Relaxed structures from a DFT study of interstitial Zn at the Ga core of the 90° Shockley partial in GaSb (F-43m)

They can include metastable forms and reference structures, such as a clean host or a free molecule. Learned potentials proposed many of the starting structures, and made any amorphous part.

The defect in the dipole's cell (Ga288Sb288Zn), relaxed in r2SCAN:
577
Lattice="21.2393 -21.3152 0.0118 23.7565 21.3152 -0.032 0 0 17.3492" pbc="T T T"
Sb 22.103 -18.205 0.01
Sb 16.964 -14.65 0.009
Sb 24.473 -14.641 0.007
Ga 19.469 -13.755 0.013
Ga 26.935 -13.701 0.001
Sb 11.879 -11.11 0.014
Sb 19.439 -11.091 0.011
Sb 26.912 -11.064 0.004
Ga 21.947 -10.203 0.011
Sb 29.423 -7.554 0.001
Sb 21.986 -7.543 0.015
Ga 16.984 -6.658 0.007
Ga 31.918 -6.701 0.016
Ga 9.299 -6.64 0.011
Ga 24.495 -6.647 0.013
Sb 31.959 -4.06 0.013
Sb 9.206 -3.969 0.006
Sb 17.111 -3.994 0.002
Sb 24.624 -3.989 0.016
Ga 4.142 -3.11 0.007
Ga 19.667 -3.111 0.016
Ga 27.142 -3.093 0.014
Sb 20.035 -0.465 0.011
Ga 8.576 0.434 0.033
Ga 1.221 0.453 0.025
Ga 22.558 0.454 0.017
Sb 38.336 3.038 -0.004
Sb 22.861 3.103 0.012
Sb 15.486 3.252 0.013
Ga 33.081 3.906 0.031
Ga 25.393 4.005 0.015
Ga 40.824 4.001 -0.013
Ga 17.994 4.063 0.024
Sb 33.095 6.599 0.001
Sb 18.057 6.691 0.012
Sb 25.503 6.663 0.006
Ga 28.03 7.537 0.009
Ga 35.627 7.507 -0.013
Ga 20.549 7.569 0.006
Sb 13.119 10.187 -0.009
Sb 20.569 10.214 0
Sb 28.062 10.204 -0.001
Ga 15.614 11.028 0.006
Ga 23.059 11.108 -0.006
Ga 30.58 11.084 0.005
Sb 15.592 13.654 0.024
Sb 23.02 13.762 -0.014
Sb 30.551 13.758 -0.012
Ga 25.511 14.653 -0.016
Sb 25.405 17.31 -0.025
Ga 20.403 18.184 -0.029
Ga 34.459 -3.274 0.116
Sb 3.762 -0.453 0.07
Ga 15.075 0.683 0.334
Sb 34.967 -0.693 0.496
Ga 12.745 0.606 1.284
Sb 13.227 -3.89 1.997
Sb 37.538 -0.643 1.994
Sb 30.619 -11.076 2.148
Ga 13.171 -6.586 2.093
Ga 38.017 -3.239 2.145
Ga 42.517 0.461 2.141
Sb 11.796 3.192 2.063
Ga 6.993 4.087 2.112
Ga 9.395 7.617 2.095
Sb 21.651 17.285 2.141
Ga 24.117 18.193 2.141
Sb 18.374 -18.202 2.177
Ga 20.856 -17.293 2.18
Sb 20.742 -14.64 2.178
Sb 28.171 -14.596 2.156
Ga 15.651 -13.804 2.179
Ga 23.23 -13.745 2.174
Sb 15.651 -11.114 2.171
Sb 23.198 -11.091 2.175
Ga 33.119 -10.263 2.166
Ga 10.62 -10.188 2.188
Ga 18.173 -10.213 2.183
Ga 25.686 -10.184 2.177
Sb 33.107 -7.643 2.175
Sb 10.632 -7.487 2.171
Sb 18.217 -7.539 2.192
Sb 25.723 -7.535 2.179
Ga 35.601 -6.847 2.222
Ga 20.746 -6.658 2.187
Ga 28.22 -6.647 2.172
Sb 5.45 -3.97 2.188
Sb 20.881 -3.995 2.195
Sb 28.336 -3.995 2.183
Ga 15.86 -3.08 2.155
Ga 23.414 -3.089 2.187
Ga 30.844 -3.127 2.203
Ga 7.961 -3.042 2.216
Sb 16.456 -0.461 2.248
Sb 31.153 -0.473 2.19
Sb 23.769 -0.443 2.184
Ga 26.346 0.448 2.159
Ga 5.026 0.484 2.219
Ga 18.945 0.452 2.206
Sb 34.299 3.025 2.24
Sb 4.567 3.123 2.165
Sb 19.156 3.106 2.184
Sb 26.651 3.101 2.17
Ga 29.23 3.947 2.183
Ga 36.937 3.851 2.157
Ga 21.659 4.009 2.181
Ga 14.296 4.119 2.186
Sb 29.3 6.627 2.168
Sb 36.885 6.562 2.151
Sb 14.322 6.74 2.181
Sb 21.766 6.663 2.173
Ga 16.832 7.549 2.182
Ga 31.844 7.487 2.194
Ga 24.269 7.562 2.173
Sb 16.844 10.183 2.184
Sb 24.305 10.222 2.165
Sb 31.865 10.186 2.17
Ga 19.323 11.085 2.168
Ga 26.812 11.113 2.163
Sb 19.284 13.732 2.159
Sb 26.785 13.778 2.156
Ga 21.76 14.634 2.154
Ga 29.294 14.674 2.159
Sb 23.784 20.852 2.152
Sb 35.605 -4.24 2.266
Sb 7.628 -0.367 2.358
Ga 33.658 0.44 2.444
Zn 10.774 0.931 3.16
Sb 12.838 -0.545 3.971
Ga 12.05 -3.122 4.247
Ga 38.709 0.435 4.196
Sb 22.114 -18.201 4.348
Sb 16.966 -14.659 4.342
Sb 24.469 -14.638 4.346
Ga 19.472 -13.762 4.345
Ga 26.942 -13.738 4.343
Sb 19.446 -11.101 4.345
Sb 26.906 -11.095 4.343
Ga 14.389 -10.178 4.329
Ga 21.952 -10.209 4.345
Ga 29.387 -10.218 4.327
Sb 21.996 -7.551 4.347
Sb 29.394 -7.587 4.342
Sb 14.411 -7.482 4.306
Ga 31.886 -6.771 4.341
Ga 24.5 -6.644 4.348
Sb 39.218 -4.065 4.343
Sb 24.633 -3.991 4.348
Sb 9.39 -3.831 4.348
Ga 4.114 -3.114 4.344
Sb 3.762 -0.453 4.339
Sb 41.277 -0.465 4.27
Ga 1.244 0.462 4.328
Sb 15.461 3.126 4.323
Sb 22.874 3.105 4.344
Sb 38.311 3.081 4.319
Sb 8.15 3.311 4.349
Ga 25.409 4 4.34
Ga 40.824 3.994 4.308
Ga 10.604 4.228 4.3
Sb 18.042 6.65 4.347
Sb 25.518 6.666 4.334
Sb 10.64 6.829 4.275
Ga 20.535 7.544 4.34
Ga 35.624 7.49 4.329
Ga 13.133 7.631 4.35
Ga 28.045 7.551 4.33
Sb 13.122 10.246 4.343
Sb 20.561 10.193 4.332
Sb 28.085 10.227 4.325
Ga 23.05 11.097 4.333
Ga 30.609 11.124 4.33
Sb 23.012 13.752 4.325
Sb 30.612 13.816 4.32
Ga 18.054 14.608 4.335
Ga 25.502 14.643 4.321
Sb 25.387 17.299 4.312
Ga 20.414 18.2 4.308
Ga 24.578 -17.284 4.351
Sb 11.879 -11.122 4.351
Ga 16.957 -6.626 4.358
Ga 9.381 -6.548 4.35
Sb 31.929 -4.156 4.364
Sb 17.055 -3.951 4.372
Ga 34.4 -3.306 4.411
Ga 19.631 -3.092 4.357
Ga 27.145 -3.09 4.356
Sb 19.994 -0.445 4.434
Sb 27.487 -0.449 4.364
Ga 30.038 0.377 4.445
Ga 15.298 0.475 4.406
Ga 22.544 0.454 4.368
Sb 30.447 3.038 4.378
Ga 33.055 3.872 4.434
Ga 17.959 4.004 4.351
Sb 33.093 6.574 4.389
Ga 15.626 11.049 4.362
Sb 15.603 13.668 4.383
Ga 8.751 0.753 4.612
Sb 34.09 -0.732 4.732
Ga 11.244 0.653 5.82
Sb 37.728 -0.496 6.438
Ga 42.515 0.454 6.442
Sb 11.816 3.197 6.386
Sb 18.353 -18.208 6.515
Ga 20.844 -17.306 6.518
Sb 20.734 -14.648 6.519
Sb 28.171 -14.57 6.535
Ga 15.691 -13.761 6.508
Ga 23.224 -13.753 6.52
Sb 15.668 -11.088 6.495
Sb 23.191 -11.097 6.518
Sb 30.626 -11.065 6.5
Ga 10.619 -10.193 6.52
Ga 18.187 -10.207 6.511
Ga 25.679 -10.191 6.51
Ga 33.118 -10.224 6.524
Sb 33.11 -7.604 6.525
Sb 10.629 -7.493 6.522
Sb 18.229 -7.543 6.508
Sb 25.714 -7.542 6.518
Ga 20.752 -6.662 6.512
Ga 28.209 -6.654 6.512
Ga 13.168 -6.599 6.504
Sb 5.433 -3.997 6.503
Sb 20.881 -4.005 6.511
Sb 28.317 -4.01 6.526
Sb 13.231 -3.906 6.504
Ga 37.973 -3.157 6.497
Ga 7.939 -3.074 6.497
Ga 23.41 -3.1 6.512
Ga 30.795 -3.085 6.495
Sb 23.743 -0.453 6.521
Sb 31.423 -0.53 6.505
Ga 4.907 0.48 6.512
Ga 26.253 0.463 6.507
Sb 4.572 3.132 6.511
Sb 19.135 3.09 6.524
Sb 26.626 3.109 6.516
Ga 14.316 4.039 6.499
Ga 21.65 3.991 6.511
Ga 29.187 3.994 6.517
Ga 37.013 3.962 6.516
Sb 36.94 6.635 6.497
Sb 14.332 6.68 6.496
Sb 21.762 6.652 6.508
Sb 29.279 6.66 6.509
Ga 16.828 7.538 6.518
Ga 24.269 7.547 6.503
Ga 31.818 7.523 6.528
Ga 9.406 7.623 6.476
Sb 16.846 10.174 6.528
Sb 24.304 10.208 6.498
Sb 31.856 10.208 6.507
Ga 19.33 11.07 6.502
Ga 26.811 11.096 6.495
Sb 19.298 13.713 6.492
Sb 26.78 13.762 6.487
Ga 21.764 14.645 6.492
Ga 29.287 14.651 6.485
Sb 21.662 17.3 6.482
Ga 24.132 18.207 6.484
Sb 23.825 20.87 6.476
Ga 35.601 -6.784 6.56
Sb 35.576 -4.163 6.593
Ga 15.823 -3.026 6.562
Sb 7.417 -0.424 6.562
Ga 18.698 0.45 6.597
Sb 34.498 3.019 6.594
Ga 6.992 4.12 6.561
Sb 16.091 -0.365 6.768
Ga 35.253 0.438 6.766
Sb 11.037 -0.445 8.265
Ga 29.946 0.391 8.504
Sb 14.445 -7.54 8.65
Sb 39.21 -4.091 8.645
Ga 11.715 -3.056 8.561
Sb 41.392 -0.47 8.64
Ga 38.903 0.422 8.588
Ga 10.674 4.108 8.599
Sb 10.646 6.733 8.621
Sb 25.418 17.315 8.649
Sb 22.11 -18.206 8.688
Ga 24.574 -17.298 8.696
Sb 16.964 -14.646 8.684
Sb 24.477 -14.643 8.687
Ga 19.47 -13.755 8.689
Ga 26.934 -13.694 8.695
Sb 11.874 -11.118 8.694
Sb 19.437 -11.093 8.687
Sb 26.91 -11.058 8.685
Ga 14.397 -10.22 8.67
Ga 21.943 -10.206 8.686
Ga 29.399 -10.185 8.669
Sb 21.976 -7.55 8.69
Sb 29.421 -7.549 8.68
Ga 16.98 -6.661 8.68
Ga 24.481 -6.654 8.686
Ga 31.914 -6.695 8.693
Ga 9.3 -6.643 8.69
Sb 31.942 -4.059 8.679
Sb 9.209 -3.971 8.695
Sb 17.106 -3.997 8.681
Sb 24.597 -4.002 8.691
Ga 4.155 -3.101 8.688
Ga 19.659 -3.116 8.684
Ga 27.1 -3.094 8.677
Sb 20.016 -0.469 8.691
Sb 27.4 -0.455 8.684
Sb 3.833 -0.439 8.74
Ga 1.278 0.457 8.694
Ga 22.529 0.456 8.673
Sb 30.426 3.042 8.667
Sb 8.253 3.14 8.669
Sb 22.859 3.102 8.686
Sb 38.34 3.05 8.67
Sb 15.521 3.238 8.697
Ga 33.033 3.858 8.71
Ga 25.389 4.003 8.681
Ga 40.829 4.009 8.661
Ga 18.004 4.062 8.688
Sb 33.085 6.566 8.679
Sb 18.071 6.691 8.686
Sb 25.502 6.663 8.679
Ga 28.026 7.543 8.68
Ga 35.611 7.496 8.661
Ga 13.13 7.578 8.663
Ga 20.559 7.571 8.678
Sb 13.125 10.2 8.66
Sb 20.578 10.216 8.675
Sb 28.061 10.208 8.672
Ga 15.614 11.056 8.694
Ga 23.067 11.11 8.667
Ga 30.58 11.084 8.679
Sb 15.586 13.687 8.72
Sb 23.028 13.765 8.659
Sb 30.552 13.758 8.665
Ga 18.055 14.587 8.654
Ga 25.52 14.657 8.658
Ga 20.406 18.182 8.652
Ga 34.437 -3.274 8.8
Ga 8.578 0.474 8.753
Ga 14.953 0.681 9.027
Sb 34.875 -0.684 9.199
Ga 12.67 0.673 10.027
Sb 37.532 -0.626 10.586
Sb 13.233 -3.876 10.689
Sb 11.874 3.154 10.72
Sb 18.378 -18.2 10.849
Sb 28.181 -14.606 10.836
Sb 15.644 -11.124 10.849
Sb 30.624 -11.085 10.825
Ga 33.126 -10.273 10.839
Sb 33.115 -7.654 10.838
Ga 28.205 -6.658 10.846
Ga 13.169 -6.569 10.773
Sb 28.297 -4.008 10.843
Ga 37.998 -3.222 10.817
Ga 15.859 -3.052 10.825
Sb 31.005 -0.474 10.766
Ga 26.191 0.466 10.836
Ga 42.542 0.468 10.809
Sb 4.584 3.106 10.846
Ga 36.917 3.833 10.829
Ga 29.199 3.968 10.843
Ga 7.01 4.073 10.812
Ga 14.282 4.159 10.824
Sb 36.872 6.548 10.824
Sb 29.286 6.643 10.848
Sb 21.766 6.657 10.848
Ga 9.407 7.607 10.785
Ga 24.267 7.56 10.846
Sb 24.305 10.219 10.84
Sb 31.864 10.187 10.844
Ga 19.335 11.094 10.843
Ga 26.81 11.113 10.839
Sb 19.294 13.738 10.835
Sb 26.786 13.776 10.832
Ga 21.769 14.637 10.829
Ga 29.294 14.675 10.837
Sb 21.661 17.287 10.816
Ga 24.127 18.195 10.815
Sb 23.81 20.855 10.814
Ga 20.86 -17.295 10.856
Sb 20.742 -14.642 10.852
Ga 15.641 -13.814 10.853
Ga 23.23 -13.749 10.852
Sb 23.193 -11.096 10.851
Ga 10.617 -10.18 10.863
Ga 18.165 -10.22 10.858
Ga 25.679 -10.189 10.857
Sb 10.632 -7.478 10.853
Sb 18.206 -7.546 10.868
Sb 25.71 -7.542 10.853
Ga 35.59 -6.801 10.924
Ga 20.732 -6.664 10.861
Sb 5.456 -3.974 10.865
Sb 20.856 -4.002 10.873
Ga 23.381 -3.097 10.859
Ga 30.794 -3.133 10.852
Ga 7.959 -3.029 10.904
Sb 16.414 -0.437 10.921
Sb 23.664 -0.445 10.876
Ga 18.907 0.446 10.887
Ga 5.083 0.466 10.919
Sb 34.266 2.98 10.925
Sb 19.151 3.099 10.858
Sb 26.621 3.105 10.852
Ga 21.65 4.002 10.857
Sb 14.353 6.765 10.852
Ga 31.837 7.486 10.861
Ga 16.851 7.566 10.853
Sb 16.859 10.194 10.856
Sb 35.564 -4.177 10.985
Sb 7.673 -0.361 11.08
Ga 33.479 0.414 11.149
Sb 12.672 -0.393 12.549
Ga 38.679 0.426 12.839
Ga 12.069 -2.987 12.903
Sb 41.261 -0.466 12.913
Ga 29.875 0.425 12.947
Ga 10.657 4.124 12.912
Sb 10.652 6.747 12.935
Sb 22.113 -18.205 13.022
Ga 24.581 -17.297 13.022
Sb 16.961 -14.663 13.015
Sb 24.47 -14.65 13.02
Ga 19.467 -13.766 13.018
Ga 26.943 -13.753 13.017
Sb 11.875 -11.122 13.024
Sb 19.439 -11.105 13.019
Sb 26.9 -11.111 13.017
Ga 14.385 -10.176 13.005
Ga 21.945 -10.214 13.019
Ga 29.384 -10.246 13.003
Sb 21.984 -7.556 13.021
Sb 29.378 -7.617 13.01
Sb 14.406 -7.478 12.981
Ga 31.878 -6.841 13.005
Ga 24.486 -6.651 13.02
Ga 16.951 -6.621 13.033
Ga 9.382 -6.514 13.027
Sb 31.871 -4.229 12.992
Sb 39.211 -4.057 13.008
Sb 24.605 -3.998 13.019
Sb 17.043 -3.947 13.046
Sb 9.41 -3.8 13.028
Ga 4.112 -3.12 13.019
Ga 19.616 -3.093 13.039
Ga 27.112 -3.1 13.01
Sb 3.755 -0.46 13.013
Sb 27.372 -0.448 13.007
Ga 1.243 0.459 13.003
Sb 15.435 3.102 12.964
Sb 22.856 3.105 13.03
Sb 30.425 3.051 13.035
Sb 38.31 3.073 12.981
Sb 8.196 3.234 13.004
Ga 17.926 3.984 13.018
Ga 25.389 4.01 13.018
Ga 40.825 3.99 12.977
Sb 18.04 6.633 13.016
Sb 25.511 6.673 13.015
Ga 20.529 7.535 13.014
Ga 35.62 7.488 13.003
Ga 13.125 7.612 13.015
Ga 28.037 7.563 13.008
Sb 13.12 10.229 13.018
Sb 20.561 10.186 13.007
Sb 28.084 10.236 13.005
Ga 15.623 11.039 13.029
Ga 23.049 11.091 13.008
Ga 30.609 11.133 13.002
Sb 23.012 13.746 13
Sb 30.618 13.824 12.996
Ga 18.054 14.612 13.006
Ga 25.5 14.639 12.997
Sb 25.387 17.294 12.987
Ga 20.412 18.198 12.976
Ga 34.291 -3.3 13.15
Sb 19.963 -0.445 13.12
Ga 15.152 0.435 13.062
Ga 22.502 0.458 13.075
Ga 33.05 3.877 13.107
Sb 33.084 6.577 13.06
Sb 15.606 13.661 13.052
Ga 8.786 0.669 13.35
Sb 33.792 -0.703 13.601
Ga 11.069 0.66 14.349
Sb 31.195 -0.663 14.956
Sb 37.69 -0.49 15.086
Ga 42.479 0.447 15.108
Sb 11.812 3.138 15.054
Ga 14.288 4.022 15.134
Ga 9.418 7.579 15.125
Sb 23.795 20.865 15.137
Sb 18.348 -18.212 15.186
Ga 20.838 -17.309 15.188
Sb 20.728 -14.652 15.191
Sb 28.176 -14.601 15.2
Ga 15.694 -13.758 15.183
Ga 23.219 -13.76 15.188
Sb 15.67 -11.084 15.168
Sb 23.183 -11.105 15.19
Sb 30.629 -11.101 15.17
Ga 10.618 -10.185 15.192
Ga 18.188 -10.204 15.186
Ga 25.671 -10.206 15.182
Ga 33.116 -10.245 15.198
Sb 25.697 -7.559 15.188
Sb 33.109 -7.623 15.201
Sb 10.63 -7.484 15.192
Sb 18.228 -7.54 15.182
Ga 35.6 -6.803 15.223
Ga 20.752 -6.66 15.189
Ga 28.193 -6.694 15.181
Ga 13.162 -6.571 15.169
Sb 28.261 -4.053 15.184
Sb 5.424 -4.013 15.176
Sb 20.882 -4.002 15.188
Sb 13.213 -3.875 15.159
Ga 30.757 -3.26 15.15
Ga 37.958 -3.153 15.158
Ga 7.914 -3.064 15.168
Ga 23.411 -3.097 15.194
Ga 15.806 -3.031 15.239
Sb 23.753 -0.45 15.209
Ga 4.848 0.459 15.214
Ga 26.266 0.473 15.202
Sb 4.572 3.118 15.179
Sb 19.111 3.09 15.201
Sb 26.618 3.118 15.191
Ga 21.632 3.991 15.196
Ga 29.176 3.995 15.179
Ga 37.029 3.965 15.187
Ga 7.007 4.083 15.183
Sb 21.753 6.65 15.187
Sb 36.944 6.64 15.169
Sb 14.328 6.665 15.164
Sb 29.279 6.662 15.182
Ga 16.822 7.523 15.18
Ga 24.261 7.546 15.183
Ga 31.817 7.534 15.198
Sb 16.847 10.158 15.191
Sb 24.298 10.205 15.177
Sb 31.855 10.217 15.179
Ga 19.326 11.067 15.173
Ga 26.805 11.093 15.174
Sb 19.295 13.713 15.164
Sb 26.771 13.754 15.165
Ga 21.762 14.642 15.165
Ga 29.276 14.641 15.158
Sb 21.657 17.298 15.152
Ga 24.126 18.204 15.154
Sb 35.567 -4.18 15.26
Sb 7.325 -0.446 15.251
Ga 18.682 0.45 15.279
Sb 34.51 3.043 15.262
Sb 16.08 -0.371 15.399
Ga 35.216 0.453 15.474
Sb 11.056 -0.428 16.866
Ga 11.704 -3.03 17.227
Ga 10.618 4.082 17.208
Ga 14.402 -10.211 17.342
Ga 29.402 -10.192 17.33
Sb 14.446 -7.53 17.311
Sb 39.206 -4.089 17.307
Sb 27.567 -0.454 17.3
Sb 41.362 -0.471 17.312
Ga 30.165 0.433 17.279
Ga 38.848 0.388 17.291
Sb 8.216 3.106 17.329
Sb 30.478 3.084 17.318
Sb 10.64 6.71 17.298
Ga 13.123 7.562 17.327
Ga 18.05 14.586 17.324
Ga 24.569 -17.295 17.35
